Calculated properties

* Au2Na5Ag in P-4m2: r2SCAN meta-GGA mean atomic volume 21.8 Å3/atom
* Cd3HgSTe3 in Pm, 3 GPa: r2SCANh mean atomic volume 30.6 Å3/atom
* BaVSbO6 in P312: GGA-PBEsol mean atomic volume 14.7 Å3/atom
* Si4GeSn3 in Pmm2, ε_biax = -0.8% in the (010) plane: GGA-PBEsol mean atomic volume 25.0 Å3/atom